Rb2Na3InBr6 (C2/m, No. 12) / r2SCAN+rVV10 shifted to the HSE06 gap / photon energy hν at the 1 per micron onset of direct absorption: 3.91 eV / theoretical excess of the optical onset over the energy gap: 0.24 eV / photon energy hν at the 10 per micron onset of direct absorption: 4.07 eV / α_direct at λ = 589 nm: 0.00 per μm / ideal solar conversion efficiency of a 0.5 micron thick PV cell without phonon-assisted absorption: 0.1 %
MgCrF5 (P2_1/c, No. 14) / r2SCAN+U shifted to the HSE06 gap / photon energy hν at the 1 per micron onset of direct absorption: 5.28 eV / theoretical excess of the optical onset over the energy gap: 0.39 eV / photon energy hν at the 10 per micron onset of direct absorption: 8.44 eV / α_direct at λ = 589 nm: 0.00 per μm / ideal solar conversion efficiency of a 0.5 micron thick PV cell without phonon-assisted absorption: 0.0 %
Y2(SO4)3 (R-3c) / r2SCAN shifted to the HSE06 gap / photon energy hν at the 1 per micron onset of direct absorption: 7.80 eV / theoretical excess of the optical onset over the energy gap: 0.02 eV / photon energy hν at the 10 per micron onset of direct absorption: 7.88 eV / α_direct at λ = 589 nm: 0.00 per μm / ideal solar conversion efficiency of a 0.5 micron thick PV cell without phonon-assisted absorption: 0.0 %
CsNaH2 (P4/nmm, No. 129) / r2SCAN shifted to the HSE06 gap / photon energy hν at the 1 per micron onset of direct absorption: 4.06 eV / theoretical excess of the optical onset over the energy gap: 0.37 eV / photon energy hν at the 10 per micron onset of direct absorption: 4.54 eV / α_direct at λ = 589 nm: 0.00 per μm / ideal solar conversion efficiency of a 0.5 micron thick PV cell without phonon-assisted absorption: 0.0 %
C7H12Li2O11S (P-1) / r2SCAN+rVV10 shifted to the HSE06 gap / photon energy hν at the 1 per micron onset of direct absorption: 3.77 eV / theoretical excess of the optical onset over the energy gap: 0.04 eV / photon energy hν at the 10 per micron onset of direct absorption: 3.77 eV / α_direct at λ = 589 nm: 0.00 per μm / ideal solar conversion efficiency of a 0.5 micron thick PV cell without phonon-assisted absorption: 0.3 %
MgN2I2 (C2/m, No. 12) / r2SCAN shifted to the HSE06 gap + SOC / photon energy hν at the 1 per micron onset of direct absorption: 4.80 eV / theoretical excess of the optical onset over the energy gap: 0.58 eV / photon energy hν at the 10 per micron onset of direct absorption: 5.49 eV / α_direct at λ = 589 nm: 0.00 per μm / ideal solar conversion efficiency of a 0.5 micron thick PV cell without phonon-assisted absorption: 0.0 %
KTlSiS3 (C2/m) / r2SCAN+rVV10 shifted to the HSE06 gap / photon energy hν at the 1 per micron onset of direct absorption: 3.52 eV / theoretical excess of the optical onset over the energy gap: 0.57 eV / photon energy hν at the 10 per micron onset of direct absorption: 3.73 eV / α_direct at λ = 589 nm: 0.00 per μm / ideal solar conversion efficiency of a 0.5 micron thick PV cell without phonon-assisted absorption: 1.2 %
MgVCl4 (P2/m) / r2SCAN+U+rVV10 shifted to the HSE06 gap / photon energy hν at the 1 per micron onset of direct absorption: 4.75 eV / theoretical excess of the optical onset over the energy gap: 0.15 eV / photon energy hν at the 10 per micron onset of direct absorption: 5.75 eV / α_direct at λ = 589 nm: 0.00 per μm / ideal solar conversion efficiency of a 0.5 micron thick PV cell without phonon-assisted absorption: 0.0 %
NaTl2V3F12 (R-3m, No. 166) / r2SCAN+U shifted to the HSE06 gap / photon energy hν at the 1 per micron onset of direct absorption: 3.46 eV / theoretical excess of the optical onset over the energy gap: 0.44 eV / photon energy hν at the 10 per micron onset of direct absorption: 6.97 eV / α_direct at λ = 589 nm: 0.00 per μm / ideal solar conversion efficiency of a 0.5 micron thick PV cell without phonon-assisted absorption: 1.2 %
RbLuSe2 (R-3m, No. 166) / r2SCAN+rVV10 shifted to the HSE06 gap / photon energy hν at the 1 per micron onset of direct absorption: 3.66 eV / theoretical excess of the optical onset over the energy gap: 0.89 eV / photon energy hν at the 10 per micron onset of direct absorption: 3.73 eV / α_direct at λ = 589 nm: 0.00 per μm / ideal solar conversion efficiency of a 0.5 micron thick PV cell without phonon-assisted absorption: 0.5 %
TlAcF4 (I41/amd) / r2SCAN shifted to the HSE06 gap / photon energy hν at the 1 per micron onset of direct absorption: 5.87 eV / theoretical excess of the optical onset over the energy gap: 0.12 eV / photon energy hν at the 10 per micron onset of direct absorption: 6.02 eV / α_direct at λ = 589 nm: 0.00 per μm / ideal solar conversion efficiency of a 0.5 micron thick PV cell without phonon-assisted absorption: 0.0 %
SrGa2O4 (Ama2, No. 40) / r2SCAN shifted to the HSE06 gap / photon energy hν at the 1 per micron onset of direct absorption: 4.72 eV / theoretical excess of the optical onset over the energy gap: 0.19 eV / photon energy hν at the 10 per micron onset of direct absorption: 5.37 eV / α_direct at λ = 589 nm: 0.00 per μm / ideal solar conversion efficiency of a 0.5 micron thick PV cell without phonon-assisted absorption: 0.0 %